Calculated properties

Calculations on hole carriers in SrAs (strontium arsenide) (P-62m) with r2SCAN + spin-orbit coupling (remark: The undoped crystal's own electrons and holes change the coefficient by 10 μV/K or more up to 10¹⁸ per cm³ at 300 K, up to 10¹⁹ at 600 K and up to 10²⁰ at 900 K, and the second set's often at heavier doping and lower temperature too. Those values, of which some even have their sign reversed, hang on the gap, and on giving electrons and holes the same relaxation time. r2SCAN usually makes a gap too narrow. HSE06 gives these bands a gap of 0.55 eV) yield a (PF/τ)_max (300 K, abs(S) ≥ 100 μV/K) of 3.3 ×10¹⁰ W/(m K² s) and a (PF/τ)_max (600 K, abs(S) ≥ 100 μV/K) of 13 ×10¹⁰ W/(m K² s).
Calculations on n-type carriers in Cu2ZnSnS4 (CZTS) (I-4) with r2SCAN + spin-orbit coupling (remark: The undoped crystal's own electrons and holes change the coefficient by 10 μV/K or more up to 10¹⁸ per cm³ at 600 K and up to 10¹⁹ at 900 K, and the second set's often at heavier doping and lower temperature too. Those values hang on the gap, and on giving electrons and holes the same relaxation time. r2SCAN usually makes a gap too narrow. HSE06 gives these bands a gap of 1.32 eV) yield a (PF/τ)_max (300 K, abs(S) ≥ 100 μV/K) of 1.3 ×10¹⁰ W/(m K² s), a (PF/τ)_max (600 K, abs(S) ≥ 100 μV/K) of 4.1 ×10¹⁰ W/(m K² s) and a (PF/τ)_max (900 K, abs(S) ≥ 100 μV/K) of 23 ×10¹⁰ W/(m K² s).
With r2SCAN + spin-orbit coupling, we obtain for hole carriers in orthorhombic Sr2ScGaO5 a highest power factor normalised by the relaxation time at 300 K of 9.5 ×10¹⁰ W/(m K² s), a highest power factor normalised by the relaxation time at 600 K of 25 ×10¹⁰ W/(m K² s) and a highest power factor normalised by the relaxation time at 900 K of 38 ×10¹⁰ W/(m K² s).
Calculations on n-type carriers in Ba8In8O19 (barium indium oxide) (Cm) with HSE06 + spin-orbit coupling yield a highest power factor normalised by the relaxation time at 300 K of 3.1 ×10¹⁰ W/(m K² s), a highest power factor normalised by the relaxation time at 600 K of 8.2 ×10¹⁰ W/(m K² s) and a highest power factor normalised by the relaxation time at 900 K of 13 ×10¹⁰ W/(m K² s).
Calculations on hole carriers in CsTaB2O6 (Pmn21) with HSE06 + spin-orbit coupling yield a highest power factor normalised by the relaxation time at 300 K of 23 ×10¹⁰ W/(m K² s), a highest power factor normalised by the relaxation time at 600 K of 42 ×10¹⁰ W/(m K² s) and a highest power factor normalised by the relaxation time at 900 K of 51 ×10¹⁰ W/(m K² s).
Calculations on n-type carriers in TcP3 (technetium phosphide) (Pnma) with HSE06 + spin-orbit coupling yield a (PF/τ)_max (300 K, abs(S) ≥ 100 μV/K) of 9.0 ×10¹⁰ W/(m K² s).
Calculations on holes in Ba5TeSe4 (Immm) with r2SCAN + spin-orbit coupling yield a highest power factor normalised by the relaxation time at 300 K of 8.2 ×10¹⁰ W/(m K² s), a highest power factor normalised by the relaxation time at 600 K of 22 ×10¹⁰ W/(m K² s) and a highest power factor normalised by the relaxation time at 900 K of 31 ×10¹⁰ W/(m K² s).
Calculations on n-type carriers in C6H12Li2O12S2 (P-1) with HSE06 + spin-orbit coupling (remark: The electrons are so heavy that they may hop rather than move in bands, which the calculation assumes) yield a highest power factor normalised by the relaxation time at 300 K of 4.0 ×10¹⁰ W/(m K² s), a highest power factor normalised by the relaxation time at 600 K of 2.8 ×10¹⁰ W/(m K² s) and a highest power factor normalised by the relaxation time at 900 K of 2.0 ×10¹⁰ W/(m K² s).